Calculated properties

We ran r²SCAN+rVV10 on MnIBr in P2/m and found that its density is 4.80 g/cm³, its energy above competing phases is 9 meV/atom and its cohesive energy is 3.14 eV/atom.

When H3MgRb in Pm-3m, no. 221 is calculated with r2SCAN, the density is 2.72 g/cm³, the energy above competing phases is 8 meV/atom and the cohesive energy is 2.22 eV/atom.

When MgScAlO4 in R3m is calculated with r2SCAN, the density is 3.54 g/cm³, the energy above competing phases is 54 meV/atom and the cohesive energy is 6.33 eV/atom.

When a (100)-oriented BS3Tb surface in Pna2_1, no. 33 is calculated with r2SCAN, the surface energy is 0.45 J/m2.

We ran PBE on the (111) surface of LuRu in Pm-3m and found that its work function is 3.69 eV.

When Cu3InMgZn in R3m, no. 160 is calculated with r2SCAN, the volume is 14.5 Å³/atom.

When Al4SrTb in R-3m, no. 166 is calculated with r2SCAN, the volume is 21.6 Å³/atom.

In experiments on ILuS (hexagonal), the density is 5.7 g/cm³ (X-ray density). When ILuS in Pmmn, no. 59 is calculated with r²SCAN+rVV10, the density is 5.75 g/cm³, the energy above competing phases is -18 meV/atom and the cohesive energy is 5.04 eV/atom.